Crystal, System, Method, Remark, "Log10 of the backward rate constant in s⁻¹ (300 °C, per site at unit coverages)"
the reaction MoO(acac)2(OH)* → MoO2(acac)2* + H* on Mo(321), acac: acetylacetonate, harmonic transition-state theory on optB88-vdW//rev-vdW-DF2, the same calculation in rev-vdW-DF2 missed its lab check on barriers; a lower minimum than the products' lies just after the saddle, 3.9
surface reaction RhH(CO)4_ads → Rh(CO)4_ads + H_ads on single-crystal Rh(111), -, harmonic transition-state theory on RPBE//rev-vdW-DF2, a ligand is bound by another atom than usual; it probably has a faster way to split, 6.4
reaction Ru(CH2CHCHCH2)(PhEt)* + O* → Ru(CH2CHCHCH2)* + cyclo[C(CH2CH3)(O)CHCHCHCHCH]* on Ru(0001), PhEt: ethylbenzene, harmonic transition-state theory on r2SCAN+rVV10//rev-vdW-DF2, "the same calculation in rev-vdW-DF2 missed its lab check on barriers; the saddle is only one stage's, and another may be higher; a lower path, on which other bonds change too, may exist; the barrier may be far too high, as the path may not begin at the reactant's lowest pose; the path may not begin at the reactant's pose; DFT didn't follow the whole path", -1.9
the reaction HCHO* → CH2* + O* on Ir(111) precovered with 1.9 (MeCp) per nm², 1.61 nm² cell, harmonic transition-state theory on rev-vdW-DF2, this method missed its lab check on clean surfaces' barriers; an adsorbed state may be short-lived, 2.7